Simulation summary

r²SCAN run on intermetallic La2Ir in P4_2/mnm finished: N(E_F) = 0.76 per eV per atom
r²SCAN run on intermetallic NbWRh6 in P-6m2 finished: N(E_F) = 0.61 per eV per atom
r²SCAN run on bismuth niobium selenide BiNb4Se8 in Imm2 finished: N(E_F) = 0.38 per eV per atom
r²SCAN run on Y4Mg3Rh2 in P2/m finished: N(E_F) = 0.75 per eV per atom
r2SCAN+rVV10 run on zinc manganese chromium telluride Zn3MnCr8Te16 in R3m finished: N(E_F) = 0.030 per eV per atom
r²SCAN run on vanadium silicide VSi2 in Fddd finished: N(E_F) = 0.43 per eV per atom
r²SCAN run on intermetallic CaCu6Ga2 in P4/mmm finished: N(E_F) = 0.34 per eV per atom
r²SCAN run on intermetallic Co5InGa4 in P4/mmm finished: N(E_F) = 0.26 per eV per atom
r²SCAN run on intermetallic Sc2Ag4Zn3 in Fmmm finished: N(E_F) = 0.53 per eV per atom
r²SCAN run on WFe3Ir4 in C2/m finished: N(E_F) = 0.61 per eV per atom
r2SCAN+rVV10 run on Au3Ge2Bi2 in C2/m finished: N(E_F) = 0.37 per eV per atom
r²SCAN run on intermetallic Pd3Au in Imm2 finished: N(E_F) = 1.06 per eV per atom
r²SCAN run on Mg2RhIr in Cm finished: N(E_F) = 0.28 per eV per atom
r²SCAN run on intermetallic SrCa2Zn in P4mm finished: N(E_F) = 0.93 per eV per atom
r²SCAN run on intermetallic TiMnRh6 in P4/mmm finished: N(E_F) = 0.86 per eV per atom
r²SCAN run on intermetallic ScCo2Al10 in Cmcm finished: N(E_F) = 0.33 per eV per atom
r²SCAN run on intermetallic LaNi5In in P6_3/mmc finished: N(E_F) = 0.80 per eV per atom
r²SCAN run on intermetallic ZrTiCuZn in Pma2 finished: N(E_F) = 0.62 per eV per atom
r²SCAN run on intermetallic Au8Zn3In2 in Cmmm finished: N(E_F) = 0.34 per eV per atom
r²SCAN run on La2PtCuGe2 in P-6m2 finished: N(E_F) = 0.47 per eV per atom
r²SCAN run on intermetallic Ti2Pt2Cu in P4/mbm finished: N(E_F) = 0.62 per eV per atom
r²SCAN run on intermetallic Cu4Au4Zn3 in Immm finished: N(E_F) = 0.27 per eV per atom
r²SCAN run on intermetallic CaPdAu2 in R-3m finished: N(E_F) = 0.29 per eV per atom
r²SCAN run on intermetallic Mg4Ga5Sn in P4/mmm finished: N(E_F) = 0.36 per eV per atom